DFT-r2SCAN gives monoclinic intermetallic W3Ta2MoAl2 in #6 a mean nearest-neighbour (NN) distance of molybdenum for a coordination number of 14 of 2.925 angstrom and a mean nearest-neighbour (NN) distance of tantalum for a coordination number of 14 of 2.926 angstrom.
DFT-r2SCAN predicts that orthorhombic intermetallic Mo3W3Al8 in #38 has a mean nearest-neighbour (NN) distance of molybdenum for a coordination number of 14 of 2.878 angstrom.
DFT-r2SCAN predicts that monoclinic vanadium chromium molybdenum germanide V5Cr6MoGe4 in #5 has a mean nearest-neighbour (NN) distance of molybdenum for a coordination number of 14 of 2.717 angstrom and a mean nearest-neighbour (NN) distance of vanadium for a coordination number of 14 of 2.702 angstrom.